Simulation summary

Nb6WMo5 (Immm); BEEF-vdW (remark: doubtful: it includes the strain energy of another functional's geometry); ΔHf -0.11 eV per atom
Ga4Ag2As2SeS3 (#5); WC (remark: doubtful: it includes the strain energy of another functional's geometry); ΔHf -0.39 eV per atom
Cd2HgS3 (Cmc21); HSE06; ΔHf -0.61 eV per atom
Ga5InFe2Sc8 (#139); r2SCAN; ΔHf -0.48 eV per atom
Nb5TaGe4 (P4/m); LDA (remark: doubtful: it includes the strain energy of another functional's geometry); ΔHf -0.47 eV per atom
TlBO3 (#167); r2SCAN; ΔHf -1.73 eV per atom
GaAl4Ni18Si (#139); PET-OMat-S (machine-learned potential); ΔHf -0.41 eV per atom
NiPdCo2 (#156); LAK (remark: doubtful: it includes the strain energy of another functional's geometry); ΔHf 0.09 eV per atom
Al4GaInP2As4 (#12); MACE-MPA-0 (machine-learned potential); ΔHf -0.17 eV per atom
AuAg3Sb4Te4 (#8); r2SCAN; ΔHf -0.03 eV per atom
La2InScSe6 (#6); MACE-MPA-0 (machine-learned potential); ΔHf -1.50 eV per atom
Al3Pd7 (#12); HSE06 (remark: doubtful: it includes the strain energy of another functional's geometry); ΔHf -0.94 eV per atom